{"compound": "β-SiC", "system": "zirconium replacing silicon, neutral defects at 1e20 cm⁻³", "method": "r2SCAN + T-matrix and Boltzmann transport", "remark": "this method missed its lab check; may not be converged in the phonon mesh", "lattice thermal conductivity at 300 K with defect scattering from the mass difference only [W/(m·K)]": 237, "lattice thermal conductivity at 300 K with defect scattering from force-constant changes only [W/(m·K)]": 281}
{"compound": "rhombohedral ZnInGaO4", "space_group": "R3m", "system": "interstitial lithium atom, orientationally averaged, ordered configuration, 1×10²⁰ cm⁻³ defects in the +1 charge state, without scattering by free carriers", "method": "HSE06 (partly with r2SCAN force constants) + T-matrix and Boltzmann transport", "remark": "the same calculation in r2SCAN missed its lab check on dopants that give free carriers; the defect's scattering is probably a little low; the real, disordered material conducts heat much less well", "300 K lattice thermal conductivity with phonon MFPs boundary-limited to 20 nm [W/(m·K)]": 5.26, "300 K lattice thermal conductivity with phonon MFPs boundary-limited to 100 nm [W/(m·K)]": 9.11, "300 K lattice thermal conductivity with phonon MFPs boundary-limited to 1000 nm [W/(m·K)]": 15.5}
{"compound": "alpha-Al2O3", "space_group": "R-3c", "system": "S on O's site, neutral, averaged over directions", "method": "PBEsol (partly with r2SCAN force constants) + T-matrix and Boltzmann transport", "remark": "the same calculation in r2SCAN missed its lab check", "lattice thermal conductivity κL (300 K, 1e17 defects/cm³) [W/(m·K)]": 36.5, "300 K lattice thermal conductivity at a defect density of 1E18 cm-3 [W/(m·K)]": 36.4, "lattice thermal conductivity (LTC) with 1 × 10^19 defects/cm^3 at T = 300 K [W/(m·K)]": 35.7, "κph (T = 300 K, N_def = 1 × 10²⁰ cm⁻³) [W/(m·K)]": 31.2, "κph (T = 300 K, n_def = 1 × 10²¹ cm⁻³) [W/(m·K)]": 19.5}
{"compound": "zinc blende Ge0.5Si0.5", "space_group": "F-43m", "system": "interstitial sodium atom, ordered host, 1×10²⁰ defects per cm³ in charge state +1, excluding free-carrier scattering", "method": "PBEsol (partly with r2SCAN force constants) + T-matrix and Boltzmann transport", "remark": "the same calculation in r2SCAN missed its lab check on dopants that give free carriers; the real, disordered material conducts heat much less well", "lattice thermal conductivity at 300 K with defect scattering from force-constant changes only (defect mass neglected) [W/(m·K)]": 76.4}
{"compound": "beta-Ga2O3", "space_group": "C2/m", "system": "vacancy on O's site, threefold (two tetrahedral Ga neighbors) O site, neutral, 1e20 defects/cm³, averaged over directions", "method": "HSE06 (partly with r2SCAN force constants) + T-matrix and Boltzmann transport", "remark": "the same calculation in r2SCAN missed its lab check; a lower structure may have been missed; this charge state may not be the stable one", "300 K lattice thermal conductivity with phonon MFPs boundary-limited to 20 nm [W/(m·K)]": 5.20, "300 K lattice thermal conductivity with phonon MFPs boundary-limited to 100 nm [W/(m·K)]": 8.17, "300 K lattice thermal conductivity with phonon MFPs boundary-limited to 1000 nm [W/(m·K)]": 12.2}
{"compound": "InP", "system": "fluorine replacing phosphorus, neutral charge state, relaxed off-site F, interstitial-vacancy-like configuration", "method": "HSE06 (partly with r2SCAN force constants) + T-matrix and Boltzmann transport", "remark": "the same calculation in r2SCAN missed its lab check; rough, as it's largely extrapolated to long waves; rough, as an atom is too loosely held to be harmonic", "κph (T = 300 K, n_def = 1 × 10²¹ cm⁻³) [W/(m·K)]": 6.74}
{"compound": "AlN", "system": "vanadium replacing aluminum, charge state +2, free-carrier scattering neglected, defect concentration 1 × 10²⁰ cm⁻³, directionally averaged", "method": "PBEsol (partly with r2SCAN force constants) + T-matrix and Boltzmann transport", "remark": "the same calculation in r2SCAN missed its lab check on dopants that give free carriers; the defect's scattering is probably a little low", "lattice thermal conductivity at 300 K with defect scattering from force-constant changes only [W/(m·K)]": 228}
{"compound": "BN", "space_group": "F-43m", "system": "Zn on B's site, charge +1, 2 unpaired electrons, no free-carrier scattering", "method": "r2SCAN + T-matrix and Boltzmann transport", "remark": "this method missed its lab check on dopants that give free carriers; the defect's scattering is probably a little low; leaves out scattering by the defect's spin or reorientation; rough, as its spin state depends on the k-points; sensitive to a small gap between the defect's levels", "lattice thermal conductivity κL (300 K, 1e17 defects/cm³) [W/(m·K)]": 809, "300 K lattice thermal conductivity at a defect density of 1E18 cm-3 [W/(m·K)]": 774, "lattice thermal conductivity (LTC) with 1 × 10^19 defects/cm^3 at T = 300 K [W/(m·K)]": 619, "κph (T = 300 K, N_def = 1 × 10²⁰ cm⁻³) [W/(m·K)]": 305, "κph (T = 300 K, n_def = 1 × 10²¹ cm⁻³) [W/(m·K)]": 91.6}
{"compound": "β-Si3N4", "system": "arsenic replacing nitrogen, orientation-averaged, defect conc. 1E20/cm3, N site (Wyckoff 6h), net charge +2, interstitial-like As next to the vacated site, excl. carrier scattering of phonons", "method": "r2SCAN + T-matrix and Boltzmann transport", "remark": "this method missed its lab check on dopants that give free carriers; the defect's scattering is probably a little low; this method makes the pure crystal's conductivity far too high", "300 K lattice thermal conductivity with phonon MFPs boundary-limited to 20 nm [W/(m·K)]": 15.1, "300 K lattice thermal conductivity with phonon MFPs boundary-limited to 100 nm [W/(m·K)]": 24.6, "300 K lattice thermal conductivity with phonon MFPs boundary-limited to 1000 nm [W/(m·K)]": 34.7}
{"compound": "monoclinic HfO2", "space_group": "P21/c", "system": "P on O's site, threefold O site, charge +5, P relaxed off the site, like an interstitial beside a vacancy, no free-carrier scattering, 1e20 defects/cm³, averaged over directions", "method": "PBEsol (partly with r2SCAN force constants) + T-matrix and Boltzmann transport", "remark": "the same calculation in r2SCAN missed its lab check on dopants that give free carriers; the host's anharmonic force constants fit less well than usual", "lattice thermal conductivity at 300 K with defect scattering from the mass difference only [W/(m·K)]": 13.0}
{"compound": "cubic diamond (C)", "system": "zinc at a substitutional site, defects of charge -2 at 1 × 10²⁰ cm⁻³, no scattering by free electrons or holes", "method": "r2SCAN + T-matrix and Boltzmann transport", "remark": "this method missed its lab check on dopants that give free carriers", "300 K lattice thermal conductivity with phonon MFPs boundary-limited to 20 nm [W/(m·K)]": 61.9, "300 K lattice thermal conductivity with phonon MFPs boundary-limited to 100 nm [W/(m·K)]": 163, "300 K lattice thermal conductivity with phonon MFPs boundary-limited to 1000 nm [W/(m·K)]": 304}
{"compound": "GaN", "system": "cadmium replacing gallium, charge state -1, free-carrier scattering neglected, directionally averaged", "method": "PBEsol (partly with r2SCAN force constants) + T-matrix and Boltzmann transport", "remark": "the same calculation in r2SCAN missed its lab check on dopants that give free carriers; the defect's scattering is probably a little low", "lattice thermal conductivity κL (300 K, 1e17 defects/cm³) [W/(m·K)]": 224, "300 K lattice thermal conductivity at a defect density of 1E18 cm-3 [W/(m·K)]": 220, "lattice thermal conductivity (LTC) with 1 × 10^19 defects/cm^3 at T = 300 K [W/(m·K)]": 194, "κph (T = 300 K, N_def = 1 × 10²⁰ cm⁻³) [W/(m·K)]": 118, "κph (T = 300 K, n_def = 1 × 10²¹ cm⁻³) [W/(m·K)]": 47.0}
{"compound": "zinc-blende BP", "space_group": "F-43m", "system": "Ge on P's site, charge -1, no free-carrier scattering", "method": "PBEsol (partly with r2SCAN force constants) + T-matrix and Boltzmann transport", "remark": "the same calculation in r2SCAN missed its lab check on dopants that give free carriers", "lattice thermal conductivity κL (300 K, 1e17 defects/cm³) [W/(m·K)]": 492, "300 K lattice thermal conductivity at a defect density of 1E18 cm-3 [W/(m·K)]": 469, "lattice thermal conductivity (LTC) with 1 × 10^19 defects/cm^3 at T = 300 K [W/(m·K)]": 367, "κph (T = 300 K, N_def = 1 × 10²⁰ cm⁻³) [W/(m·K)]": 198, "κph (T = 300 K, n_def = 1 × 10²¹ cm⁻³) [W/(m·K)]": 76.4}
{"compound": "MgO", "system": "boron replacing magnesium, q = 0, 1 unpaired e⁻, off-site B, n_def = 1 × 10²⁰ cm⁻³", "method": "HSE06 (partly with r2SCAN force constants) + T-matrix and Boltzmann transport", "remark": "the same calculation in r2SCAN missed its lab check; leaves out scattering by the defect's spin or reorientation", "lattice thermal conductivity at 300 K with defect scattering from the mass difference only [W/(m·K)]": 52.4, "lattice thermal conductivity at 300 K with defect scattering from force-constant changes only [W/(m·K)]": 40.0}
{"compound": "Ge", "system": "palladium at a substitutional site, neutral defects at 1e20 cm⁻³", "method": "PBEsol (partly with r2SCAN force constants) + T-matrix and Boltzmann transport", "remark": "the same calculation in r2SCAN missed its lab check; the change in the bonds probably reaches beyond the atoms calculated; rough, as its electronic state depends on the k-points; the host's gap nearly or wholly closes in this functional; rough, as an atom is too loosely held to be harmonic; the force constants are rough", "300 K lattice thermal conductivity with phonon MFPs boundary-limited to 20 nm [W/(m·K)]": 5.30, "300 K lattice thermal conductivity with phonon MFPs boundary-limited to 100 nm [W/(m·K)]": 9.09, "300 K lattice thermal conductivity with phonon MFPs boundary-limited to 1000 nm [W/(m·K)]": 12.2}
{"compound": "bixbyite In2O3", "space_group": "Ia-3", "system": "Pd on In's site, S6-symmetric In site, charge +1, no free-carrier scattering, 1e20 defects/cm³", "method": "HSE06 (partly with r2SCAN force constants) + T-matrix and Boltzmann transport", "remark": "the same calculation in r2SCAN missed its lab check on dopants that give free carriers; the defect's scattering is probably a little low", "300 K lattice thermal conductivity with phonon MFPs boundary-limited to 20 nm [W/(m·K)]": 3.63, "300 K lattice thermal conductivity with phonon MFPs boundary-limited to 100 nm [W/(m·K)]": 5.95, "300 K lattice thermal conductivity with phonon MFPs boundary-limited to 1000 nm [W/(m·K)]": 9.84}
{"compound": "zinc-blende GaP", "space_group": "F-43m", "system": "vacancy on Ga's site, charge -3, no free-carrier scattering", "method": "r2SCAN + T-matrix and Boltzmann transport", "remark": "this method missed its lab check on dopants that give free carriers; the defect's scattering is probably a little low; the change in the bonds probably reaches beyond the atoms calculated; a lower structure may have been missed; this charge state may not be the stable one", "lattice thermal conductivity κL (300 K, 1e17 defects/cm³) [W/(m·K)]": 103, "300 K lattice thermal conductivity at a defect density of 1E18 cm-3 [W/(m·K)]": 99.1, "lattice thermal conductivity (LTC) with 1 × 10^19 defects/cm^3 at T = 300 K [W/(m·K)]": 74.1, "κph (T = 300 K, N_def = 1 × 10²⁰ cm⁻³) [W/(m·K)]": 32.2, "κph (T = 300 K, n_def = 1 × 10²¹ cm⁻³) [W/(m·K)]": 11.4}
{"compound": "GaAs", "system": "interstitial nitrogen atom, charge state -1, free-carrier scattering neglected", "method": "r2SCAN + T-matrix and Boltzmann transport", "remark": "this method missed its lab check on dopants that give free carriers; the defect's scattering is probably a little low; rough, as an atom is too loosely held to be harmonic", "lattice thermal conductivity κL (300 K, 1e17 defects/cm³) [W/(m·K)]": 42.4, "300 K lattice thermal conductivity at a defect density of 1E18 cm-3 [W/(m·K)]": 40.8, "lattice thermal conductivity (LTC) with 1 × 10^19 defects/cm^3 at T = 300 K [W/(m·K)]": 33.3, "κph (T = 300 K, N_def = 1 × 10²⁰ cm⁻³) [W/(m·K)]": 18.1, "κph (T = 300 K, n_def = 1 × 10²¹ cm⁻³) [W/(m·K)]": 5.97}